{"formula": "methylated amorphous SiO2 (a model of SiOCH), with 2.8 Si-CH3 and 1.4 OH per nm², carrying the product of O-H* + Ru(cymene)(chd) → O-Ru(cymene)(chd·H)*", "case": "reaction Ru(cymene)(chd·H)* + H2 → RuH(cymene)(chd·H)* + H* (with that H on an atom that held the fragment), 1.45 nm² cell", "xc": "HSE06-D3(BJ)//r²SCAN+rVV10", "remark": "not checked against measurements; a lower path may exist; one patch of a glass that a learned potential made; the slab may have a lower form", "activation barrier relative to the adsorbed state [eV]": 1.01, "ΔE_TS (vs. separated reactants) [eV]": 0.91}
{"formula": "glassy InGaZnO₄", "case": "O atom (neighbours Ga at 1.93 Å (which has 6 O), Zn at 1.94 Å (5 O), In at 2.07 Å (5 O)), defect-free, quenched sample 5", "xc": "HSE06 ΔSCF on r²SCAN geometries", "remark": "not checked against measurements; a learned potential made the glass", "O 1s core-level shift (CLS) from the mean O binding energy in the pristine film [eV]": -0.74}